HSE06 predicts that Cd3PBrI2 in Pm (-0.75% uniaxial strain along [010]) has a calculated E$_g$ (direct) of 2.098 eV.